freestanding (110)-oriented tetragonal ZrO₂ (P42/nmc) thin film with a thickness of 6 cation layers, indexed on a 3.6 × 3.6 × 5.2 Å cell, with 1 × (3 O replaced by 2 N) on each face per 26 Å² cell | HSE06 on r2SCAN+rVV10 geometries (remark: not checked against measurements; it may have no barrier to the lower form; only metastable) | surface energy per unit area (mean of both faces, relative to the crystal and free NH3 and H2O at 0 K) 4.58 J/m^2 | energy above the monoclinic bulk (space group P21/c), with NH₃ and H₂O referenced to the free molecules at 0 K 1356.1 meV per cation | total energy change from the clean film per replacement of 3 O by 2 N, with NH₃ uptake and H₂O release (exothermic if negative) 4.618 eV | absolute electrostatic potential energy difference between the vacuum regions on either side of the slab 1.84 eV | IP − IP_bare (each from the bulk valence band edge and averaged over both faces) -0.74 eV
freestanding (110)-oriented tetragonal HfO₂ (P42/nmc) thin film with a thickness of 6 cation layers, indexed on a 3.6 × 3.6 × 5.2 Å cell, with 3 H2O taken up on each face per 26 Å² cell | LDA on r2SCAN+rVV10 geometries (remark: the same calculation in r2SCAN+rVV10 missed its lab check) | surface energy per unit area (mean of both faces, relative to the crystal and free H2O at 0 K) -1.18 J/m^2
freestanding (100)-oriented rutile TiO₂ (P42/mnm) film 6 cation layers thick, bare | r2SCAN on r2SCAN+rVV10 geometries (remark: not checked against measurements) | surface energy per unit area (mean of both faces) 0.92 J/m^2 | absolute electrostatic potential energy difference between the vacuum regions on either side of the slab 0.00 eV
freestanding (101)-oriented rutile SnO₂ (P42/mnm) film 10 cation layers thick, bare | LDA on r2SCAN+rVV10 geometries (remark: not checked against measurements) | surface energy per unit area (mean of both faces) 1.80 J/m^2 | total energy referenced to the bulk rutile structure (space group P42/mnm) 305.4 meV per cation | absolute electrostatic potential energy difference between the vacuum regions on either side of the slab 0.00 eV
a free-standing (101) film of 12 cation layers cut from monoclinic (P21/c) Hf0.5Zr0.5O2, Hf and Zr in alternate planes, bare | LDA on r2SCAN+rVV10 geometries (remark: not checked against measurements) | surface energy per unit area (mean of both faces) 1.92 J/m^2 | ΔE_tot w.r.t. the bulk P21/c phase 410.0 meV per cation | absolute electrostatic potential energy difference between the vacuum regions on either side of the slab 0.01 eV
free-standing (100) film of 3 cation layers cut from body-centred tetragonal (P42/mnm) GaN, indexed on a 5.5 × 5.5 × 3.2 Å cell, bare | one-shot HSE06 on r2SCAN+rVV10 orbitals and geometries (remark: not checked against measurements) | surface energy per unit area (mean of both faces) 1.17 J/m^2 | energy above the bulk wurtzite phase (P63mc) 529.4 meV per cation | energy of the crystal that it was cut from relative to the bulk wurtzite (P63mc) phase 104.0 meV per cation
Rh₂Si(101) surface [Pnma, no. 62], outer planes as cut: Si/Rh/Rh/Rh at depths of 0.0/0.2/0.5/0.7 Å, number 1 by rising energy of 2 such terminations, which differ deeper down, axes: 5.5 × 3.9 × 7.4 Å | r2SCAN+rVV10//rev-vdW-DF2 (remark: not checked against measurements) | surface energy per unit area (at mid-range chemical potentials) 2.49 J/m^2
Rh [Fm-3m], (132) surface, unreconstructed, vicinal to (111) | r2SCAN+rVV10 on rescaled PBEsol geometries (remark: not checked against measurements; run without spin, though a magnetic state lies lower) | surface energy per unit area 3.07 J/m^2